Within GGA-PBE, a Nb substitutional on Ta in C1 N1 Ta1 Zr1 [R3m] (doped with 14.3% niobium and biaxially strained by +4.5% in the (0001) plane) is found to have a density of electronic states g(E) within roughly 0.4 eV on either side of the Fermi level of 0.343 states/eV per atom.
Co1 Mo1 Pt1 Ru1 Si8 [P2/m] was studied in r²SCAN, where its density of electronic states g(E) within roughly 0.4 eV on either side of the Fermi level equals 0.374 states/eV per atom.
Within GGA-PBE, As1 Ga3 Sb2 [P3m1] (remark: doubtful) is found to have a density of electronic states g(E) within roughly 0.4 eV on either side of the Fermi level of 0.056 states/eV per atom.
Within r²SCAN, B substituting for C in Si3C [R3m] (6.25% B) is found to have a density of electronic states g(E) within roughly 0.4 eV on either side of the Fermi level of 0.143 states/eV per atom.
A Cd substitutional on Al in Al1 Cu1 [R-3m] (1/16 substitution) was studied in PBE+D3, where its density of electronic states g(E) within roughly 0.4 eV on either side of the Fermi level equals 0.307 states/eV per atom.
Within GGA-PBE, a neutral H interstitial defect in Mo1 W1 [Cmmm] (periodic cell with 32 atoms) is found to have a density of electronic states g(E) within roughly 0.4 eV on either side of the Fermi level of 0.578 states/eV per atom.
Within revPBE, Al1 In3 [Pm-3m] is found to have a density of electronic states g(E) within roughly 0.4 eV on either side of the Fermi level of 0.493 states/eV per atom.
Within PBE+D3(BJ), Cl substituting for S (next to 1 Ti and 2 Zr) in ZrTiS2Se2 [Pm] (1 in 8) is found to have a density of electronic states g(E) within roughly 0.4 eV on either side of the Fermi level of 0.239 states/eV per atom.
Within r²SCAN, MgGdGa [P-62m] is found to have a density of electronic states g(E) within roughly 0.4 eV on either side of the Fermi level of 0.338 states/eV per atom, an electron spin polarization in an energy window around EF of 20.01 % and a max. atomic spin moment ms of 7.086 μB.
Cd1 Ir1 O6 Sr3 [R-3c] was studied in LDA (remark: doubtful), where its density of electronic states g(E) within roughly 0.4 eV on either side of the Fermi level equals 0.365 states/eV per atom and its electron spin polarization in an energy window around EF equals -26.66 %.
N substituting for C in Si2CGe [P63mc] (1 in 8) was studied in GGA-PBEsol, where its density of electronic states g(E) within roughly 0.4 eV on either side of the Fermi level equals 0.223 states/eV per atom.
Neutral W on the Al site in Al1 Nb2 Ta1 W4 [P4/mmm] (periodic cell with 32 atoms) was studied in r²SCAN, where its density of electronic states g(E) within roughly 0.4 eV on either side of the Fermi level equals 0.755 states/eV per atom.
Within GGA-PBEsol, a Cl substitutional on B in B2 Si1 V5 [I4/mcm] (dopant: Cl, 25%) is found to have a density of electronic states g(E) within roughly 0.4 eV on either side of the Fermi level of 0.516 states/eV per atom.
Se4 Sn1 Ti1 [P-3m1] was studied in PBE+D3(BJ), where its density of electronic states g(E) within roughly 0.4 eV on either side of the Fermi level equals 0.280 states/eV per atom.
Within RPBE, Nb1 Ru2 Sc1 Si2 [Pmn21] is found to have a density of electronic states g(E) within roughly 0.4 eV on either side of the Fermi level of 0.579 states/eV per atom.
Bi substituting for Te (site 2 of 3) in TiPtSTe3 [Pm] (1 in 12) was studied in LDA, where its density of electronic states g(E) within roughly 0.4 eV on either side of the Fermi level equals 0.304 states/eV per atom.
Within GGA-PBE, neutral Ge on the Co site in full-Heusler MnCo2Ge (periodic cell with 32 atoms) is found to have a density of electronic states g(E) within roughly 0.4 eV on either side of the Fermi level of 0.409 states/eV per atom, an electron spin polarization in an energy window around EF of 43.94 %, a net μ_spin per cell of 40.91 μB and a max. atomic spin moment ms of 3.133 μB.
Ca1 Mg3 [Fm-3m] was studied in GGA-PBEsol, where its density of electronic states g(E) within roughly 0.4 eV on either side of the Fermi level equals 0.534 states/eV per atom.
Within GFN1-xTB (tight binding), an Al substitutional on Pt in Pt1 Se4 Zr1 [P-3m1] (1/4 substitution) (remark: doubtful: it relaxed to a cell whose proportions differ from the given one's by over 8%) is found to have a density of electronic states g(E) within roughly 0.4 eV on either side of the Fermi level of 0.609 states/eV per atom.
Within r²SCAN, S substituting for Bi in zinc-blende GaBi [F-43m] (1 in 16) is found to have a density of electronic states g(E) within roughly 0.4 eV on either side of the Fermi level of 0.149 states/eV per atom.
A neutral Lu vacancy in LuPd3 [Pm-3m] (32-atom cell) was studied in GGA-PBE (remark: doubtful), where its density of electronic states g(E) within roughly 0.4 eV on either side of the Fermi level equals 0.682 states/eV per atom.
Within LDA, a Pt substitutional on Cu in Be1 Cu1 Ir1 Li1 [F-43m] (1/8 substitution) is found to have a density of electronic states g(E) within roughly 0.4 eV on either side of the Fermi level of 0.290 states/eV per atom.
Al7 Au1 Sc8 [Cmmm] (middle impurity pair) was studied in r²SCAN, where its density of electronic states g(E) within roughly 0.4 eV on either side of the Fermi level equals 0.572 states/eV per atom and its defect–defect interaction energy (negative if attractive) equals 0.013 eV.
Al1 In5 N2 Sb4 [Pm] was studied in LDA, where its density of electronic states g(E) within roughly 0.4 eV on either side of the Fermi level equals 0.188 states/eV per atom.
A neutral Cu interstitial defect in Se1 Te3 Zr2 [P3m1] (periodic cell with 24 atoms) was studied in LDA, where its density of electronic states g(E) within roughly 0.4 eV on either side of the Fermi level equals 0.347 states/eV per atom.
Within GGA-PBEsol, neutral Cu on the In site in Ag3 Cu2 In1 [P-6m2] (periodic cell with 24 atoms) is found to have a density of electronic states g(E) within roughly 0.4 eV on either side of the Fermi level of 0.301 states/eV per atom.
NiAs-type chromium antimonide was studied in r²SCAN, where its density of electronic states g(E) within roughly 0.4 eV on either side of the Fermi level equals 0.413 states/eV per atom, its electron spin polarization in an energy window around EF equals 63.47 % and its max. atomic spin moment ms equals 3.329 μB. As measured, it has an ordered moment of 2.7 μB (for Cr, 298 K, neutron diffraction).
Within GGA-PBEsol, C1 Mo1 W1 [P21/c] is found to have a density of electronic states g(E) within roughly 0.4 eV on either side of the Fermi level of 0.516 states/eV per atom.
An In substitutional on Sn (6-fold site) in Sn7 Zr10 [P-31m] (1/14 substitution) was studied in GGA-PBEsol, where its density of electronic states g(E) within roughly 0.4 eV on either side of the Fermi level equals 0.701 states/eV per atom.
Within WC, La2Zn [I4/mcm] is found to have a density of electronic states g(E) within roughly 0.4 eV on either side of the Fermi level of 1.221 states/eV per atom.
A F substitutional on O (site 5 of 5) in Hf1 O5 W1 [Pm] (1/20 substitution) was studied in GGA-PBEsol, where its density of electronic states g(E) within roughly 0.4 eV on either side of the Fermi level equals 0.061 states/eV per atom.
C4 Nb3 Zr1 [R-3m] was studied in GGA-PBEsol, where its density of electronic states g(E) within roughly 0.4 eV on either side of the Fermi level equals 0.329 states/eV per atom.